First-principles data

We ran r2SCAN on Sc24Mg8B32F3 in P3m1, No. 156 and found that its shear modulus is 82 GPa and its Young's modulus is 198 GPa.
We ran r2SCAN+rVV10 on Zn2GaGeSiAs5 in C222_1, No. 20 and found that its shear modulus is 47 GPa and its Young's modulus is 116 GPa.
When TiGeO4 in Pmn2_1, No. 31 is calculated with r2SCAN, the shear modulus is 132 GPa and the Young's modulus is 335 GPa.
We ran PBEsol on Na3SbO4 in P2/c, No. 13 and found that its shear modulus is 46 GPa and its Young's modulus is 114 GPa.
We ran r2SCAN on MgCdZn2Be4Te8 in P-4, No. 81 and found that its shear modulus is 27 GPa and its Young's modulus is 70 GPa.
When HgPaF7 in P2_1/m, No. 11 is calculated with r2SCAN+rVV10, the shear modulus is 16 GPa and the Young's modulus is 44 GPa.
We ran r2SCAN on WB3 in P-3m1, No. 164 and found that its shear modulus is 250 GPa and its Young's modulus is 592 GPa.
When GdMg11FeSi11O36 in Pm is calculated with r2SCAN, the shear modulus is 105 GPa and the Young's modulus is 270 GPa.
When Zr2N2Te in Immm, No. 71 is calculated with r2SCAN, the shear modulus is 51 GPa and the Young's modulus is 134 GPa.
When Cu6Mg3Zn4Al4Se16 in P1, No. 1 is calculated with r2SCAN, the shear modulus is 26 GPa and the Young's modulus is 70 GPa.
When YBi2I3 in P31m, No. 157 is calculated with r2SCAN+rVV10, the shear modulus is 3 GPa and the Young's modulus is 8 GPa.
We ran r2SCAN on Ni2Fe3Te4 in C2/m, No. 12 and found that its shear modulus is 24 GPa and its Young's modulus is 64 GPa.
When B2 VRu in Pm-3m (no spin) is calculated with r2SCAN, the shear modulus is 86.2 GPa and the Young's modulus is 234 GPa.
When Ag16Cu8SbO4(PO4)7 in P1 is calculated with r2SCAN, the shear modulus is 20 GPa and the Young's modulus is 54 GPa.
We ran r2SCAN+rVV10 on Pb2CdS3 in P2_1/m, No. 11 and found that its shear modulus is 27 GPa and its Young's modulus is 71 GPa.
We ran r2SCAN on Mg4Ta6GeC8 in P2/m, No. 10 and found that its shear modulus is 89 GPa and its Young's modulus is 225 GPa.